Cl6 Cs2 Cu1 Sr1 [I4/mmm, No. 139] by r²SCAN+rVV10 => hole effective mass in the ab plane 26 mₑ, hole effective mass along c 3.5 mₑ
Ag1 Ca1 Lu1 S3 [C2/m, No. 12] by DFT (r2SCAN) => hole eff. mass (b direction) 0.29 mₑ, hole effective mass along c 0.68 mₑ, hole effective mass perpendicular to the bc plane 17 mₑ
Br2 I4 Pt1 Rb2 [I4/mmm, No. 139] by r²SCAN+rVV10 => hole effective mass in the ab plane 0.53 mₑ, hole effective mass along c 32 mₑ
Al1 Br7 Zr1 [Pc, No. 7] by r²SCAN+rVV10 => hole mass 15° off the bc-plane normal 9.8 mₑ, hole eff. mass (b direction) 10 mₑ, hole effective mass mh* at 15° from [001] 19 mₑ
C13H9FN2O4 [P2_1, No. 4] by r²SCAN+rVV10 => hole eff. mass (a direction) 13 mₑ, hole eff. mass (b direction) 24 mₑ
Ac2 Li1 Na1 Te4 [P2/m, No. 10] by r²SCAN+rVV10 => hole effective mass perpendicular to the bc plane 0.37 mₑ, hole eff. mass (b direction) 1.7 mₑ, hole effective mass along c 1.7 mₑ
Cs2 Li1 Mn1 O4 [Cmc2_1, No. 36] by r²SCAN+U => hole eff. mass (a direction) 3.0 mₑ, hole eff. mass (b direction) 14 mₑ
O4 Pd1 Y2 [Pbca, No. 61] by DFT (r2SCAN) => hole eff. mass (b direction) 1.4 mₑ, hole eff. mass (a direction) 1.5 mₑ
Hg1 I2 Sn1 [R3m, No. 160] by r²SCAN+rVV10 => hole effective mass in the ab plane 0.73 mₑ, hole effective mass along c 0.29 mₑ
Br4 Ge1 Mg1 [C2/m, No. 12] by r²SCAN+rVV10 => effective mass of holes at 13° to the ab-plane normal 0.53 mₑ, hole effective mass at 13 degrees from the crystallographic a direction 1.6 mₑ, hole eff. mass (b direction) 1.8 mₑ
RbInSb [C2/m] by r²SCAN+rVV10 => hole mass 2° off the bc-plane normal 0.13 mₑ, hole effective mass mh* at 2° from [001] 0.84 mₑ, hole eff. mass (b direction) 1.4 mₑ
Br1 Se1 Y1 [Pmmn, No. 59] by r²SCAN+rVV10 => hole eff. mass (a direction) 0.44 mₑ, hole eff. mass (b direction) 0.72 mₑ
F4 Ni1 Rh1 [P-1, No. 2] by r²SCAN+U => hole effective mass at 4 degrees from the crystallographic a direction 14 mₑ
K2InCl3 [Pmmn] by r²SCAN+rVV10 => hole effective mass along c 0.37 mₑ, hole eff. mass (a direction) 6.5 mₑ, hole eff. mass (b direction) 15 mₑ
yttrium(III) chloride [C2/m, No. 12] by r²SCAN+rVV10 => out-of-plane hole effective mass (⊥ ab) 0.94 mₑ, hole eff. mass (a direction) 4.6 mₑ, hole eff. mass (b direction) 5.6 mₑ
CaAl2Si2O8 [P-1] by DFT (r2SCAN) => effective mass of holes in a direction inclined at 3° to [111] 4.3 mₑ, hole effective mass mh* at 18° from [001] 13 mₑ, effective mass of holes in a direction inclined at 6° to [1−10] 31 mₑ
Fe2TcCl8 [C2/m] by r²SCAN+U+rVV10 => hole effective mass along c 6.2 mₑ, hole eff. mass (b direction) 9.6 mₑ
Pb2 Ra1 S3 [Immm, No. 71] by r²SCAN+rVV10 => hole eff. mass (b direction) 0.34 mₑ, hole effective mass along c 0.40 mₑ, hole eff. mass (a direction) 0.79 mₑ
HfS2 [P63/mmc] by r²SCAN+rVV10 => hole effective mass in the ab plane 1.2 mₑ, hole effective mass along c 0.39 mₑ
Br6 H1 Pa1 [P-1, No. 2] by r²SCAN+rVV10 => hole effective mass at 31 degrees from the crystallographic a direction 1.8 mₑ, effective mass of holes in a direction inclined at 12° to [101] 4.0 mₑ, effective hole mass along a direction 24 degrees from the crystallographic b axis 40 mₑ
Se9 Ta2 [P-1, No. 2] by r²SCAN+rVV10 => effective mass of holes in a direction inclined at 19° to [011] 1.4 mₑ, effective mass of holes in a direction inclined at 16° to [10−1] 5.2 mₑ, effective mass of holes in a direction inclined at 9° to [1−11] 7.4 mₑ
C7H4FO5PZn2 [P2_1/c, No. 14] by r²SCAN+rVV10 => hole eff. mass (a direction) 2.5 mₑ, out-of-plane hole effective mass (⊥ ab) 6.3 mₑ
Ba2Hf3O8 [C2/m] by DFT (r2SCAN) => hole eff. mass (b direction) 2.5 mₑ, hole mass 30° off the bc-plane normal 2.8 mₑ, hole effective mass mh* at 30° from [001] 12 mₑ
Ag1 Cl6 H1 Rb2 [P2_1/c, No. 14] by r²SCAN+rVV10 => hole eff. mass (b direction) 1.9 mₑ, hole eff. mass (a direction) 7.3 mₑ, out-of-plane hole effective mass (⊥ ab) 21 mₑ
O5 Sr1 Ti1 V1 [C2/c, No. 15] by r²SCAN+U => hole eff. mass (b direction) 1.8 mₑ, effective mass of holes in a direction inclined at 16° to [101] 2.3 mₑ, effective mass of holes in a direction inclined at 12° to [10−1] 6.2 mₑ
O6 Sb1 Ti1 Y1 [P312, No. 149] by DFT (r2SCAN) => hole effective mass in the ab plane 9.8 mₑ, hole effective mass along c 2.3 mₑ
Br6 Hg1 Li2 Pb1 [R3, No. 146] by r²SCAN+rVV10 => hole effective mass in the ab plane 1.5 mₑ, hole effective mass along c 8.8 mₑ
BaCa3Se4 [P4/mmm] by r²SCAN+rVV10 => hole effective mass in the ab plane 0.47 mₑ, hole effective mass along c 2.2 mₑ
C16H12Cl2O3 [Cc, No. 9] by r²SCAN+rVV10 => hole effective mass along c 26 mₑ
Cs2 Gd1 Na1 Sb2 [Ibam, No. 72] by r²SCAN+rVV10 => hole effective mass along c 0.69 mₑ, hole eff. mass (a direction) 0.92 mₑ, hole eff. mass (b direction) 16 mₑ
molybdic oxide [R3c, No. 161] by DFT (r2SCAN) => hole effective mass in the ab plane 3.2 mₑ, hole effective mass along c 3.4 mₑ
AgZnPdF6 [C2/c] by DFT (r2SCAN) => effective mass of holes in a direction inclined at 17° to [101] 1.9 mₑ, effective mass of holes in a direction inclined at 16° to [10−1] 5.9 mₑ, hole eff. mass (b direction) 16 mₑ